Relaxed structures from a DFT study of the ligand transfer F* + PCl3 → Cl* + PFCl2, which hands Cl to a top Ga atom (originally bonded to 3 F and 2 O) on fluorinated β-Ga2O3(010), with 11.6 F per nm²

They can include metastable forms and reference structures, such as a clean host or a free molecule. Learned potentials proposed many of the starting structures, and made any amorphous part.

A slab (3 Cl, 32 F, 48 Ga, 56 O and 1 P atoms), relaxed in r2SCAN+rVV10 with the first 48 atoms held:
140
Lattice="11.595 0 0 -2.9132 11.8541 0 0 0 27.5" pbc="T T F"
F 0.421 1.846 6.002
F 6.207 1.847 6.006
F 2.45 10.017 6.001
F 8.243 10.016 6
F 1.438 5.93 6.186
F 7.235 5.929 6.186
F 4.337 5.929 6.371
F 10.134 5.93 6.371
Ga 0.072 5.023 7.224
Ga 5.868 5.022 7.224
Ga 2.802 6.839 7.224
Ga 8.6 6.838 7.224
F 1.545 0.019 7.572
F 7.342 0.02 7.572
Ga 1.18 1.976 7.566
Ga 6.975 1.976 7.567
O 1.456 3.825 7.609
F 4.438 3.794 7.647
O 7.253 3.825 7.608
F 10.237 3.793 7.646
O 1.418 8.035 7.608
O 7.216 8.034 7.609
F -1.565 8.067 7.646
F 4.232 8.066 7.645
Ga 1.692 9.885 7.566
Ga 7.489 9.884 7.566
F 1.327 11.842 7.574
F 7.126 11.844 7.573
O 0.003 5.939 8.832
O 2.871 5.923 8.832
O 5.801 5.938 8.832
O 8.669 5.922 8.832
O 2.711 2.022 8.922
O 8.508 2.022 8.923
Ga 2.882 4.02 8.894
Ga 8.68 4.019 8.893
Ga -0.009 7.841 8.893
Ga 5.79 7.84 8.894
O 0.161 9.838 8.921
O 5.959 9.839 8.92
Ga 4.268 1.071 9.055
Ga 10.066 1.071 9.054
O 0.104 1.823 9.086
O 5.9 1.823 9.087
O 2.77 10.037 9.085
O 8.567 10.038 9.085
Ga -1.396 10.79 9.053
Ga 4.402 10.79 9.053
Ga 5.765 4.844 10.317
Ga -0.034 4.851 10.323
Ga 2.906 7.016 10.317
Ga 8.71 7.01 10.321
O 4.158 3.968 10.37
O 9.958 3.968 10.377
O -1.282 7.894 10.374
O 4.513 7.893 10.373
O 1.539 3.848 10.47
O 7.336 3.842 10.473
O 1.337 8.021 10.471
O 7.135 8.008 10.466
O 4.265 0.077 10.61
O 10.066 0.059 10.587
Ga 1.342 1.858 10.565
Ga 7.133 1.854 10.563
Ga 1.528 10.018 10.566
Ga 7.33 10 10.557
O -1.394 11.803 10.585
O 4.412 11.799 10.583
Ga 2.984 4.078 11.882
Ga 8.789 4.069 11.895
O 0.056 5.876 11.862
O 5.866 5.865 11.857
O 2.806 5.993 11.855
O 8.609 5.98 11.857
Ga -0.105 7.798 11.894
Ga 5.691 7.777 11.886
O 2.791 2.083 12.001
O 8.593 2.083 11.982
O 0.085 9.794 11.988
O 5.883 9.768 11.976
Ga 10.165 1.079 12.127
O 5.972 1.945 12.09
O 0.17 1.97 12.084
O 2.69 9.926 12.089
O 8.506 9.89 12.072
Ga -1.491 10.784 12.126
Ga 4.312 10.772 12.12
Ga 4.361 1.071 12.186
O 4.221 4.111 13.356
O 10.007 4.12 13.4
Ga 0.045 4.87 13.395
Ga 5.854 4.854 13.388
Ga 2.805 7.023 13.377
Ga 8.616 6.997 13.384
O 4.456 7.728 13.365
O -1.352 7.752 13.362
O 1.604 3.923 13.519
O 7.406 3.9 13.532
O 7.056 7.939 13.513
O 1.244 7.957 13.516
Ga 7.228 9.937 13.547
O 1.457 0.017 13.617
Ga 1.45 1.919 13.569
Ga 7.256 1.886 13.556
Ga 1.43 9.98 13.589
O 4.382 11.843 13.612
O 7.228 11.838 13.611
O 4.327 0.035 13.728
F 5.716 2.119 14.804
O 8.682 2.094 14.837
F -0.112 2.152 14.823
O -0.005 9.746 14.844
F 2.998 9.668 14.766
O 5.82 9.723 14.844
F 8.777 9.703 14.802
O 2.845 2.15 14.886
Ga 3.121 3.989 14.855
Ga 8.885 3.957 14.89
F 0.066 5.936 14.889
F 2.736 5.939 14.854
F 5.908 5.928 14.876
F 8.587 5.937 14.871
Ga -0.274 7.903 14.879
Ga 5.538 7.879 14.878
Ga 10.067 0.898 15.218
Ga -1.4 10.936 15.214
Ga 4.45 10.914 15.217
Ga 4.246 0.974 15.373
F 3.038 11.764 16.088
F 8.674 11.849 16.074
F -0.11 11.83 16.281
F 5.853 11.826 16.259
F 3.972 4.293 16.364
F 4.827 7.735 16.467
F -1.002 7.762 16.46
F 9.315 4.115 16.577
P 6.217 3.176 17.577
Cl 4.516 1.789 17.673
Cl 7.554 2.014 18.576
Cl 5.626 4.447 19.03

A slab (3 Cl, 32 F, 48 Ga, 56 O and 1 P atoms), relaxed in r2SCAN+rVV10 with the first 48 atoms held:
140
Lattice="11.595 0 0 -2.9132 11.8541 0 0 0 27.5" pbc="T T F"
F 0.421 1.846 6.002
F 6.207 1.847 6.006
F 2.45 10.017 6.001
F 8.243 10.016 6
F 1.438 5.93 6.186
F 7.235 5.929 6.186
F 4.337 5.929 6.371
F 10.134 5.93 6.371
Ga 0.072 5.023 7.224
Ga 5.868 5.022 7.224
Ga 2.802 6.839 7.224
Ga 8.6 6.838 7.224
F 1.545 0.019 7.572
F 7.342 0.02 7.572
Ga 1.18 1.976 7.566
Ga 6.975 1.976 7.567
O 1.456 3.825 7.609
F 4.438 3.794 7.647
O 7.253 3.825 7.608
F 10.237 3.793 7.646
O 1.418 8.035 7.608
O 7.216 8.034 7.609
F -1.565 8.067 7.646
F 4.232 8.066 7.645
Ga 1.692 9.885 7.566
Ga 7.489 9.884 7.566
F 1.327 11.842 7.574
F 7.126 11.844 7.573
O 0.003 5.939 8.832
O 2.871 5.923 8.832
O 5.801 5.938 8.832
O 8.669 5.922 8.832
O 2.711 2.022 8.922
O 8.508 2.022 8.923
Ga 2.882 4.02 8.894
Ga 8.68 4.019 8.893
Ga -0.009 7.841 8.893
Ga 5.79 7.84 8.894
O 0.161 9.838 8.921
O 5.959 9.839 8.92
Ga 4.268 1.071 9.055
Ga 10.066 1.071 9.054
O 0.104 1.823 9.086
O 5.9 1.823 9.087
O 2.77 10.037 9.085
O 8.567 10.038 9.085
Ga -1.396 10.79 9.053
Ga 4.402 10.79 9.053
Ga 5.763 4.844 10.316
Ga -0.034 4.851 10.324
Ga 2.907 7.016 10.314
Ga 8.71 7.007 10.325
O 4.157 3.966 10.377
O 9.955 3.97 10.375
O -1.283 7.893 10.375
O 4.514 7.893 10.371
O 1.54 3.849 10.472
O 7.333 3.841 10.472
O 1.337 8.021 10.469
O 7.135 8.006 10.467
O 4.266 0.076 10.608
O 10.064 0.059 10.586
Ga 1.344 1.86 10.562
Ga 7.131 1.855 10.566
Ga 1.528 10.016 10.564
Ga 7.33 10.001 10.557
O -1.392 11.804 10.582
O 4.41 11.8 10.584
Ga 2.987 4.079 11.896
Ga 8.783 4.069 11.894
O 0.059 5.877 11.861
O 5.856 5.858 11.861
O 2.812 5.993 11.853
O 8.601 5.98 11.863
Ga -0.109 7.796 11.895
Ga 5.694 7.775 11.883
O 2.793 2.085 11.997
O 8.592 2.08 11.987
O 0.083 9.792 11.985
O 5.888 9.77 11.976
Ga 10.167 1.08 12.126
O 0.173 1.965 12.079
O 5.968 1.954 12.096
O 2.693 9.925 12.084
O 8.505 9.893 12.071
Ga -1.491 10.783 12.122
Ga 4.315 10.772 12.121
Ga 4.361 1.072 12.181
O 4.205 4.11 13.399
O 10.01 4.116 13.377
Ga 5.847 4.834 13.385
Ga 0.042 4.876 13.399
Ga 2.809 7.042 13.362
Ga 8.613 6.978 13.403
O -1.359 7.741 13.367
O 4.457 7.757 13.351
O 1.596 3.923 13.525
O 7.411 3.899 13.532
O 7.062 7.937 13.521
O 1.24 7.964 13.502
Ga 7.234 9.94 13.545
O 1.46 0.01 13.615
Ga 1.452 1.912 13.561
Ga 7.258 1.895 13.56
Ga 1.431 9.974 13.583
O 4.378 11.849 13.611
O 7.222 11.844 13.614
O 4.336 0.027 13.717
F -0.107 2.138 14.802
F 5.731 2.108 14.844
F 2.763 5.979 14.837
O -0.001 9.746 14.847
F 3.003 9.658 14.755
O 5.826 9.732 14.841
F 8.778 9.707 14.802
O 2.853 2.136 14.862
O 8.665 2.1 14.867
Ga 3.063 3.999 14.884
Ga 8.934 3.95 14.901
F 5.874 5.938 14.852
F 8.573 5.905 14.9
F 0.087 5.953 14.883
Ga -0.276 7.904 14.88
Ga 5.536 7.89 14.867
Ga 10.072 0.906 15.222
Ga -1.398 10.936 15.215
Ga 4.453 10.911 15.209
Ga 4.236 0.966 15.351
F 3.031 11.728 16.094
F 8.679 11.85 16.077
F -0.102 11.835 16.282
F 5.856 11.83 16.265
F 9.8 4.051 16.422
F -1.043 7.77 16.444
F 3.56 4.276 16.531
F 4.881 7.738 16.479
Cl 6.648 4.223 17.094
Cl 4.579 1.814 17.668
P 6.687 2.295 17.756
Cl 6.772 2.582 19.766

A slab (3 Cl, 32 F, 48 Ga, 56 O and 1 P atoms), relaxed in r2SCAN+rVV10 with the first 48 atoms held:
140
Lattice="11.595 0 0 -2.9132 11.8541 0 0 0 27.5" pbc="T T F"
F 0.421 1.846 6.002
F 6.207 1.847 6.006
F 2.45 10.017 6.001
F 8.243 10.016 6
F 1.438 5.93 6.186
F 7.235 5.929 6.186
F 4.337 5.929 6.371
F 10.134 5.93 6.371
Ga 0.072 5.023 7.224
Ga 5.868 5.022 7.224
Ga 2.802 6.839 7.224
Ga 8.6 6.838 7.224
F 1.545 0.019 7.572
F 7.342 0.02 7.572
Ga 1.18 1.976 7.566
Ga 6.975 1.976 7.567
O 1.456 3.825 7.609
F 4.438 3.794 7.647
O 7.253 3.825 7.608
F 10.237 3.793 7.646
O 1.418 8.035 7.608
O 7.216 8.034 7.609
F -1.565 8.067 7.646
F 4.232 8.066 7.645
Ga 1.692 9.885 7.566
Ga 7.489 9.884 7.566
F 1.327 11.842 7.574
F 7.126 11.844 7.573
O 0.003 5.939 8.832
O 2.871 5.923 8.832
O 5.801 5.938 8.832
O 8.669 5.922 8.832
O 2.711 2.022 8.922
O 8.508 2.022 8.923
Ga 2.882 4.02 8.894
Ga 8.68 4.019 8.893
Ga -0.009 7.841 8.893
Ga 5.79 7.84 8.894
O 0.161 9.838 8.921
O 5.959 9.839 8.92
Ga 4.268 1.071 9.055
Ga 10.066 1.071 9.054
O 0.104 1.823 9.086
O 5.9 1.823 9.087
O 2.77 10.037 9.085
O 8.567 10.038 9.085
Ga -1.396 10.79 9.053
Ga 4.402 10.79 9.053
Ga 5.765 4.847 10.319
Ga -0.034 4.85 10.321
Ga 2.906 7.015 10.318
Ga 8.709 7.01 10.323
O 4.16 3.967 10.368
O 9.957 3.969 10.371
O -1.283 7.894 10.375
O 4.513 7.893 10.374
O 1.54 3.847 10.47
O 7.334 3.844 10.471
O 1.338 8.021 10.471
O 7.134 8.01 10.468
O 4.266 0.073 10.606
O 10.065 0.059 10.587
Ga 1.342 1.856 10.564
Ga 7.133 1.854 10.566
Ga 1.53 10.015 10.566
Ga 7.329 10.001 10.559
O -1.392 11.801 10.585
O 4.41 11.797 10.586
Ga 2.989 4.075 11.879
Ga 8.785 4.069 11.886
O 0.067 5.878 11.857
O 5.865 5.867 11.861
O 2.811 5.99 11.857
O 8.606 5.983 11.861
Ga -0.108 7.795 11.893
Ga 5.687 7.778 11.888
O 2.793 2.082 11.998
O 8.59 2.081 11.982
O 0.083 9.788 11.987
O 5.881 9.769 11.982
Ga 10.163 1.081 12.129
O 0.173 1.963 12.081
O 5.97 1.951 12.092
O 2.692 9.924 12.091
O 8.501 9.891 12.076
Ga -1.493 10.78 12.124
Ga 4.311 10.778 12.128
Ga 4.362 1.071 12.178
O 4.23 4.107 13.352
O 10.027 4.111 13.359
Ga 0.058 4.87 13.388
Ga 5.863 4.853 13.393
Ga 2.809 7.017 13.381
Ga 8.612 6.988 13.396
O -1.353 7.74 13.366
O 4.453 7.737 13.367
O 1.613 3.917 13.518
O 7.42 3.904 13.529
O 7.058 7.941 13.528
O 1.251 7.956 13.518
O 1.455 0.01 13.616
O 7.28 0.002 13.619
Ga 1.452 1.912 13.566
Ga 7.248 1.902 13.567
Ga 7.222 9.941 13.552
Ga 1.427 9.976 13.585
O 7.217 11.842 13.616
O 4.325 0.03 13.711
F -0.105 2.139 14.806
F 5.707 2.139 14.825
O 8.681 2.104 14.844
Ga 3.128 3.977 14.846
O -0.008 9.74 14.839
F 2.995 9.681 14.782
O 5.808 9.735 14.848
F 8.773 9.703 14.807
O 2.854 2.138 14.884
Ga 8.951 3.951 14.873
F 0.089 5.939 14.878
F 2.761 5.928 14.859
F 5.899 5.933 14.874
F 8.586 5.907 14.882
Ga -0.271 7.896 14.879
Ga 5.534 7.889 14.881
Ga 10.063 0.903 15.225
Ga -1.402 10.931 15.212
Ga 4.432 10.93 15.223
Ga 4.26 0.968 15.354
F 2.973 11.79 16.081
F 8.661 11.847 16.076
F -0.1 11.819 16.265
F 5.813 11.848 16.265
F 9.742 4.087 16.429
F 3.966 4.241 16.374
F 4.828 7.734 16.471
F -1.008 7.754 16.456
Cl 6.979 3.535 17.502
Cl 4.349 1.668 17.836
P 5.213 3.521 18.529
Cl 5.87 2.781 20.326

A slab (1 Cl, 31 F, 48 Ga and 56 O atoms), relaxed in r2SCAN+rVV10 with the first 48 atoms held:
136
Lattice="11.595 0 0 -2.9132 11.8541 0 0 0 27.5" pbc="T T F"
F 0.421 1.846 6.002
F 6.207 1.847 6.006
F 2.45 10.017 6.001
F 8.243 10.016 6
F 1.438 5.93 6.186
F 7.235 5.929 6.186
F 4.337 5.929 6.371
F 10.134 5.93 6.371
Ga 0.072 5.023 7.224
Ga 5.868 5.022 7.224
Ga 2.802 6.839 7.224
Ga 8.6 6.838 7.224
F 1.545 0.019 7.572
F 7.342 0.02 7.572
Ga 1.18 1.976 7.566
Ga 6.975 1.976 7.567
O 1.456 3.825 7.609
F 4.438 3.794 7.647
O 7.253 3.825 7.608
F 10.237 3.793 7.646
O 1.418 8.035 7.608
O 7.216 8.034 7.609
F -1.565 8.067 7.646
F 4.232 8.066 7.645
Ga 1.692 9.885 7.566
Ga 7.489 9.884 7.566
F 1.327 11.842 7.574
F 7.126 11.844 7.573
O 0.003 5.939 8.832
O 2.871 5.923 8.832
O 5.801 5.938 8.832
O 8.669 5.922 8.832
O 2.711 2.022 8.922
O 8.508 2.022 8.923
Ga 2.882 4.02 8.894
Ga 8.68 4.019 8.893
Ga -0.009 7.841 8.893
Ga 5.79 7.84 8.894
O 0.161 9.838 8.921
O 5.959 9.839 8.92
Ga 4.268 1.071 9.055
Ga 10.066 1.071 9.054
O 0.104 1.823 9.086
O 5.9 1.823 9.087
O 2.77 10.037 9.085
O 8.567 10.038 9.085
Ga -1.396 10.79 9.053
Ga 4.402 10.79 9.053
Ga 5.763 4.849 10.322
Ga -0.033 4.852 10.324
Ga 2.906 7.009 10.324
Ga 8.705 7.01 10.322
O 4.158 3.97 10.373
O 9.957 3.972 10.374
O -1.285 7.891 10.373
O 4.512 7.889 10.373
O 1.538 3.848 10.471
O 7.336 3.849 10.47
O 1.335 8.013 10.471
O 7.132 8.012 10.469
O 4.266 0.065 10.594
O 10.061 0.059 10.586
Ga 1.343 1.855 10.561
Ga 7.138 1.858 10.561
Ga 1.531 10.006 10.561
Ga 7.331 10.002 10.561
O -1.393 11.795 10.593
O 4.407 11.801 10.586
Ga 2.986 4.074 11.89
Ga 8.786 4.079 11.891
O 0.066 5.874 11.867
O 5.861 5.871 11.864
O 2.807 5.987 11.866
O 8.606 5.99 11.864
Ga -0.114 7.787 11.891
Ga 5.681 7.782 11.891
O 2.788 2.08 11.981
O 8.591 2.087 11.98
O 0.085 9.779 11.982
O 5.878 9.773 11.98
Ga 4.362 1.083 12.141
Ga 10.16 1.08 12.128
O 0.172 1.955 12.079
O 5.969 1.963 12.084
O 2.701 9.905 12.079
O 8.499 9.897 12.083
Ga -1.489 10.776 12.14
Ga 4.308 10.78 12.128
O 4.225 4.108 13.366
O 10.023 4.116 13.368
Ga 0.061 4.865 13.403
Ga 5.856 4.861 13.398
Ga 2.811 6.995 13.403
Ga 8.611 7 13.399
O 4.443 7.746 13.367
O -1.352 7.752 13.366
O 1.614 3.907 13.533
O 7.414 3.913 13.53
O 7.051 7.947 13.529
O 1.259 7.954 13.535
O 1.446 -0.001 13.645
O 4.34 0.007 13.646
O 7.268 0.012 13.616
Ga 1.443 1.904 13.56
Ga 7.255 1.912 13.554
Ga 7.213 9.947 13.553
Ga 1.432 9.957 13.562
O 7.201 11.848 13.616
F -0.108 2.135 14.804
O 2.882 2.091 14.822
O 8.667 2.114 14.843
F 5.703 2.161 14.825
F 2.979 9.725 14.802
O 5.8 9.746 14.844
F 8.764 9.698 14.823
O -0.01 9.77 14.824
Ga 3.139 3.945 14.878
Ga 8.943 3.962 14.885
F 2.785 5.908 14.88
F 5.884 5.942 14.88
F 8.582 5.92 14.881
F 0.088 5.953 14.88
Ga -0.266 7.915 14.878
Ga 5.521 7.899 14.884
Ga 10.04 0.913 15.227
Ga 4.43 10.948 15.228
Ga 4.307 0.938 15.252
Ga -1.434 10.922 15.25
F 5.898 0.014 16.088
F 8.583 11.843 16.085
F 8.697 0.002 16.27
F 3.892 4.061 16.448
F -1.018 7.798 16.449
F 4.759 7.766 16.446
F 9.696 4.093 16.452
Cl 2.903 0.004 16.864

A molecule (2 Cl, 1 F and 1 P atoms), relaxed in r2SCAN+rVV10:
4
pbc="F F F"
F -0.732 -0.711 -1.079
P 0.259 0.379 -0.501
Cl 1.44 -0.85 0.643
Cl -0.966 1.182 0.937

A slab (3 Cl, 32 F, 48 Ga, 56 O and 1 P atoms), relaxed in r2SCAN+rVV10 with the first 48 atoms held:
140
Lattice="11.595 0 0 -2.9132 11.8541 0 0 0 27.5" pbc="T T F"
F 0.421 1.846 6.002
F 6.207 1.847 6.006
F 2.45 10.017 6.001
F 8.243 10.016 6
F 1.438 5.93 6.186
F 7.235 5.929 6.186
F 4.337 5.929 6.371
F 10.134 5.93 6.371
Ga 0.072 5.023 7.224
Ga 5.868 5.022 7.224
Ga 2.802 6.839 7.224
Ga 8.6 6.838 7.224
F 1.545 0.019 7.572
F 7.342 0.02 7.572
Ga 1.18 1.976 7.566
Ga 6.975 1.976 7.567
O 1.456 3.825 7.609
F 4.438 3.794 7.647
O 7.253 3.825 7.608
F 10.237 3.793 7.646
O 1.418 8.035 7.608
O 7.216 8.034 7.609
F -1.565 8.067 7.646
F 4.232 8.066 7.645
Ga 1.692 9.885 7.566
Ga 7.489 9.884 7.566
F 1.327 11.842 7.574
F 7.126 11.844 7.573
O 0.003 5.939 8.832
O 2.871 5.923 8.832
O 5.801 5.938 8.832
O 8.669 5.922 8.832
O 2.711 2.022 8.922
O 8.508 2.022 8.923
Ga 2.882 4.02 8.894
Ga 8.68 4.019 8.893
Ga -0.009 7.841 8.893
Ga 5.79 7.84 8.894
O 0.161 9.838 8.921
O 5.959 9.839 8.92
Ga 4.268 1.071 9.055
Ga 10.066 1.071 9.054
O 0.104 1.823 9.086
O 5.9 1.823 9.087
O 2.77 10.037 9.085
O 8.567 10.038 9.085
Ga -1.396 10.79 9.053
Ga 4.402 10.79 9.053
Ga 5.763 4.846 10.32
Ga -0.039 4.853 10.328
Ga 2.911 7.011 10.325
Ga 8.707 7.012 10.32
O 4.155 3.971 10.376
O 9.953 3.967 10.373
O -1.282 7.892 10.374
O 4.516 7.892 10.373
O 7.334 3.842 10.474
O 1.537 3.852 10.469
O 1.339 8.016 10.472
O 7.133 8.012 10.468
O 4.261 0.068 10.595
O 10.062 0.057 10.585
Ga 1.343 1.859 10.556
Ga 7.139 1.852 10.565
Ga 1.533 10.01 10.561
Ga 7.328 10.002 10.56
O -1.391 11.801 10.584
O 4.41 11.795 10.593
Ga 2.976 4.085 11.89
Ga 8.784 4.069 11.896
O 0.059 5.872 11.872
O 5.862 5.865 11.862
O 2.808 5.998 11.871
O 8.61 5.986 11.858
Ga -0.104 7.786 11.889
Ga 5.689 7.78 11.892
O 2.789 2.086 11.988
O 8.586 2.074 11.995
O 0.087 9.782 11.985
O 5.884 9.78 11.994
Ga 4.361 1.084 12.144
Ga 10.16 1.075 12.128
O 5.977 1.942 12.09
O 0.166 1.96 12.068
O 2.697 9.927 12.08
O 8.505 9.89 12.073
Ga -1.488 10.777 12.122
Ga 4.311 10.785 12.147
O 4.22 4.105 13.364
O 10.009 4.095 13.364
Ga 5.856 4.845 13.388
Ga 0.037 4.858 13.411
Ga 2.823 7.016 13.406
Ga 8.621 7.007 13.38
O -1.346 7.764 13.362
O 4.451 7.769 13.353
Ga 1.44 1.916 13.542
O 1.605 3.918 13.52
O 7.413 3.906 13.536
O 7.057 7.936 13.513
O 1.266 7.969 13.531
O 1.459 0.01 13.61
Ga 7.249 1.906 13.576
Ga 7.232 9.93 13.553
Ga 1.428 9.966 13.564
O 7.213 11.837 13.617
O 4.313 0.017 13.658
O 4.367 11.852 13.664
F -0.093 2.121 14.785
F 5.676 2.124 14.79
F 8.785 9.701 14.8
F 2.989 9.77 14.767
O 2.83 2.135 14.86
O 8.667 2.099 14.884
Ga 8.946 3.938 14.92
Ga 3.131 3.977 14.875
F 2.772 5.909 14.872
F 8.65 5.919 14.868
F 0.112 5.978 14.866
F 5.851 5.956 14.861
Ga -0.262 7.916 14.874
Ga 5.51 7.881 14.902
O 5.851 9.714 14.889
O 0.005 9.761 14.86
Ga 10.085 0.913 15.219
Ga -1.407 10.943 15.216
Ga 4.179 0.944 15.259
Ga 4.494 10.911 15.261
F 8.677 11.844 16.08
F 10.121 4.075 16.238
F 2.765 0.029 16.284
F 4.403 7.819 16.269
F 5.913 11.826 16.29
F 3.932 4.082 16.429
F -1.03 7.758 16.446
Cl 5.796 0.011 16.7
Cl 7.213 4.397 17.009
Cl 7.346 7.653 17.136
P 8.411 5.969 17.784
F 7.814 5.925 19.241

A slab (3 Cl, 32 F, 48 Ga, 56 O and 1 P atoms), relaxed in r2SCAN+rVV10 with the first 48 atoms held:
140
Lattice="11.595 0 0 -2.9132 11.8541 0 0 0 27.5" pbc="T T F"
F 0.421 1.846 6.002
F 6.207 1.847 6.006
F 2.45 10.017 6.001
F 8.243 10.016 6
F 1.438 5.93 6.186
F 7.235 5.929 6.186
F 4.337 5.929 6.371
F 10.134 5.93 6.371
Ga 0.072 5.023 7.224
Ga 5.868 5.022 7.224
Ga 2.802 6.839 7.224
Ga 8.6 6.838 7.224
F 1.545 0.019 7.572
F 7.342 0.02 7.572
Ga 1.18 1.976 7.566
Ga 6.975 1.976 7.567
O 1.456 3.825 7.609
F 4.438 3.794 7.647
O 7.253 3.825 7.608
F 10.237 3.793 7.646
O 1.418 8.035 7.608
O 7.216 8.034 7.609
F -1.565 8.067 7.646
F 4.232 8.066 7.645
Ga 1.692 9.885 7.566
Ga 7.489 9.884 7.566
F 1.327 11.842 7.574
F 7.126 11.844 7.573
O 0.003 5.939 8.832
O 2.871 5.923 8.832
O 5.801 5.938 8.832
O 8.669 5.922 8.832
O 2.711 2.022 8.922
O 8.508 2.022 8.923
Ga 2.882 4.02 8.894
Ga 8.68 4.019 8.893
Ga -0.009 7.841 8.893
Ga 5.79 7.84 8.894
O 0.161 9.838 8.921
O 5.959 9.839 8.92
Ga 4.268 1.071 9.055
Ga 10.066 1.071 9.054
O 0.104 1.823 9.086
O 5.9 1.823 9.087
O 2.77 10.037 9.085
O 8.567 10.038 9.085
Ga -1.396 10.79 9.053
Ga 4.402 10.79 9.053
Ga 5.764 4.843 10.315
Ga -0.038 4.852 10.323
Ga 2.905 7.015 10.318
Ga 8.706 7.011 10.321
O 4.157 3.967 10.373
O 9.954 3.968 10.374
O -1.285 7.894 10.375
O 4.511 7.894 10.369
O 7.335 3.841 10.47
O 1.536 3.852 10.468
O 1.336 8.019 10.472
O 7.133 8.014 10.469
O 4.262 0.064 10.589
O 10.064 0.056 10.583
Ga 7.143 1.845 10.564
Ga 1.343 1.856 10.558
Ga 1.537 10.008 10.564
Ga 7.332 10.002 10.565
O -1.395 11.796 10.592
O 4.406 11.787 10.603
Ga 2.979 4.081 11.885
Ga 8.779 4.068 11.893
O 0.065 5.881 11.86
O 5.863 5.868 11.852
O 2.806 5.995 11.859
O 8.613 5.988 11.86
Ga -0.114 7.794 11.893
Ga 5.684 7.782 11.88
O 2.787 2.087 11.976
O 8.59 2.07 11.983
O 0.082 9.783 11.981
O 5.879 9.774 11.994
Ga 4.36 1.089 12.129
Ga 10.164 1.075 12.124
O 5.98 1.941 12.089
O 0.171 1.96 12.074
O 2.7 9.916 12.09
O 8.499 9.895 12.089
Ga -1.492 10.781 12.14
Ga 4.311 10.79 12.175
O 4.215 4.128 13.361
O 10.027 4.113 13.361
Ga 5.866 4.832 13.37
Ga 0.058 4.869 13.393
Ga 2.816 7.006 13.39
Ga 8.626 6.994 13.393
O -1.339 7.748 13.387
O 4.451 7.748 13.361
O 1.613 3.917 13.521
O 7.432 3.907 13.505
O 7.067 7.942 13.519
O 1.264 7.962 13.532
O 1.438 0.009 13.64
O 4.316 0.024 13.634
Ga 1.441 1.912 13.553
Ga 7.256 1.881 13.573
Ga 7.208 9.948 13.564
Ga 1.422 9.977 13.559
O 7.202 11.847 13.614
O 4.353 11.83 13.703
F -0.104 2.148 14.798
O 2.873 2.116 14.821
O 8.669 2.123 14.843
F 5.687 2.231 14.773
F 5.935 5.914 14.844
F 2.944 9.735 14.826
F 8.77 9.694 14.834
O -0.015 9.78 14.819
Ga 3.128 3.969 14.871
Ga 8.947 3.965 14.876
F 0.091 5.941 14.876
F 2.776 5.93 14.877
F 8.603 5.926 14.885
Ga -0.229 7.918 14.884
Ga 5.564 7.871 14.851
O 5.815 9.715 14.881
Ga 10.045 0.924 15.217
Ga 4.296 0.976 15.228
Ga -1.437 10.936 15.248
Ga 4.419 10.898 15.361
F 5.799 0.13 16.052
F 8.571 11.851 16.079
F 8.734 0.036 16.28
F 9.691 4.1 16.449
F 4.79 7.552 16.398
F 3.82 4.106 16.468
F -0.782 7.779 16.534
Cl 2.837 0.032 16.856
P 2.699 8.423 17.682
Cl 4.146 10.033 17.735
F 3.438 7.481 18.686
Cl 1.345 9.226 18.976
